Simulation summary

Sb2SO6 (space group C2/c), -0.75% biaxial strain in the (010) plane by HSE06 => computed minimum direct band gap 4.521 eV